We ran PBEsol on Li2BaCaAs2 [P-3m1] and found that its elastic constant C13 is 24.27 GPa, its elastic constant C33 is 68.90 GPa, its elastic constant C44 is 34.90 GPa, its Poisson's ratio (Hill average) is 0.195, its longitudinal speed of sound in a polycrystal is 4.628 km/s and its transverse speed of sound in a polycrystal is 2.848 km/s. We ran SCAN+rVV10 on S$_{3}$SeSnV [#156] and found that its formation energy is -0.48 eV/atom. When BaRuAs [P4/nmm] is calculated with MACE-MPA-0 (machine-learned potential), the shear modulus (Hill average) is 12.54 GPa, the Young's modulus (Hill average) is 32.82 GPa, the elastic constant C11 is 91.48 GPa, the elastic constant C12 is 23.05 GPa, the elastic constant C13 is 9.33 GPa and the elastic constant C33 is 31.03 GPa. When As$_{2}$Ni$_{2}$Ta [#164] is calculated with HSE06 (remark: without LO-TO splitting), the highest zone-center phonon is 312 cm-1. We ran r2SCAN on rhombohedral Al$_{4}$C$_{3}$ (under uniaxial strain of +3% in the [11$\bar{2}$0] direction) and found that its energy relative to the unstrained cell is 9.101 meV/atom and its uniaxial stress, positive in tension is 8.410 GPa. When AgAl$_{3}$In [#107] is calculated with PBEsol, the highest zone-centre vibration of the computed cell is 368.7 cm⁻¹. We ran PBEsol on HfMnRu$_{2}$ [#123] and found that its density of states within about 0.2 eV of the Fermi level is 0.521 states/eV per atom, its mean Fermi velocity is 4.381 10⁵ m/s, its spin polarisation near the Fermi level is 53.38 %, its shear modulus (Hill average) is 108.5 GPa, its Young's modulus (Hill average) is 278.8 GPa and its elastic constant C11 is 366.8 GPa. When CNbSiZr [#186] is calculated with MACE-MPA-0 (machine-learned potential), the volume is 15.0 Å³/atom. We ran optB88-vdW on MoNZr [#129] and found that its density of states within about 0.2 eV of the Fermi level is 0.430 states/eV per atom. We ran PBEsol on SSc$_{2}$Sn [#166] and found that its formation energy is -1.33 eV/atom. When Cu$_{2}$O$_{4}$Si [#122] is calculated with MACE-MPA-0 (machine-learned potential) (remark: without LO-TO splitting), the highest zone-center phonon is 759 cm-1. When Al$_{2}$S$_{2}$Se [#109] is calculated with r2SCAN, the static dielectric constant is 6.5.